Simulation summary

vdW-DF-C09 predicts that NaN3 (C2/m) has a relative energy E_rel (reference: R-3m structure) of -3.50 meV atom⁻¹.